Crystal  Case  Theory  Remark  Electron affinity (EA) [eV]
GaB3N2P2  sheet, +2% uniaxial strain in its plane, at right angles to a shortest lattice vector, other dimensions held  DFT-LDA  doubtful  3.83
GST124  nanosheet, +1% uniaxial strain along the shortest lattice vector  r2SCAN meta-GGA  doubtful: the k-points may have missed a band edge, or a crossing of bands  4.67
BiSbTe₃  nanosheet, +1% uniaxial strain along the shortest lattice vector  GGA-PBEsol  -  4.43
BiSb₃SeTe₅  nanosheet, uniaxial strain of +4% in the sheet plane, transverse to the shortest primitive vector  GGA-PBEsol  doubtful  4.61